compound	system	functional	remark	result
Al2=O• dangling bond near the a-Al₂O₃/1L MoS₂ interface	1.6 Å into the amorphous Al2O3 from interface 1, total charge 0, reaction: O-H + H′2 → O-H′ + HH′	HSE06+D3(BJ)	one path at one site in one model; an end point may not be fully relaxed; the path dips below its start; not checked against measurements	E_a (forward) 1.57 eV; energy difference between final and initial states, E_f − E_i 0.00 eV
polar-face nitrided SiO₂/4H-SiC interface with a C adatom dangling bond over a second-layer C, backed by three Si	0.5 Å into the amorphous SiO2 from interface 1, the Si face, (0001), of 4H-SiC against nitrided SiO2, total charge 0, reaction: C-H → bare C + H in a nearby bond	HISS	one path at one site in one model; more than one step, with one saddle converged; a lower spin state wasn't relaxed; the same calculation in HSE06 missed its lab check	E_a (forward) 5.76 eV
regular O site near the amorphous Al₂O₃/SnO(001) interface	2.6 Å into the amorphous Al2O3 from interface 2, total charge +1, reaction: O-H → H on another O, sought towards the channel's middle	HISS	one path at one site in one model; not checked against measurements	E_a (forward) 0.07 eV; activation energy for the reverse reaction, E_a,r 1.28 eV; energy difference between final and initial states, E_f − E_i -1.21 eV
three-Ga-backed N dangling-bond trap near the HfO₂-on-GaN(0001) interface	1.2 Å into the GaN from interface 2, the N face, (000-1), of GaN against HfO2, total charge 0, reaction: N-H → bare N + H on a nearby anion	RPBE	one path at one site in one model; not checked against measurements	E_a (forward) 1.66 eV; activation energy for the reverse reaction, E_a,r 0.27 eV; energy difference between final and initial states, E_f − E_i 1.40 eV
interfacial Ge dangling bond (Si₂Ge back-bonds) at SiO₂ on unstrained Si₀.₂₅Ge₀.₇₅(001)	0.9 Å into the Si0.25Ge0.75 from interface 1, total charge 0, reaction: Ge-H → H in one of that atom's back bonds	r2SCAN meta-GGA	one path at one site in one model; the same calculation in HSE06 missed its lab check	E_a (forward) 1.56 eV
an O vacancy near the interface of amorphous Al2O3 on amorphous SiO2	6.1 Å into the amorphous SiO2 from interface 1, total charge +1, reaction: among the atoms of Si-H-Si, a step that breaks Si-H and forms O-H	HSE06 hybrid DFT	one path at one site in one model; a more direct path may be much lower; may include a change elsewhere in the stack; more than one step, with one saddle converged; not checked against measurements	E_a (forward) 3.27 eV; activation energy for the reverse reaction, E_a,r 1.11 eV
threefold-coordinated As with a dangling bond, bonded to one As, one Ga and one In, near the interface of Al₂O₃ on the As-terminated In₀.₅Ga₀.₅As(001) surface	1.4 Å into the In0.5Ga0.5As from interface 2, the lower As-terminated (001) face of In0.5Ga0.5As against Al2O3, total charge 0, reaction: among the atoms of As• + H2S, a step that forms As-S	HISS	one path at one site in one model; a more direct path may be much lower; the start was held apart, and is no minimum; a doubtful saddle; no saddle lies above both ends; not checked against measurements	E_a (forward) 0.00 eV